Calculated properties

Y2GaP3 (Pmn21) was studied in r2SCAN+rVV10, where its calculated density equals 4.27 g cm⁻³, its formation energy with respect to competing phases equals 48 meV/atom, its atomisation energy per atom equals 5.11 eV atom⁻¹ and its density of states at the Fermi level equals 0.05 per eV per atom.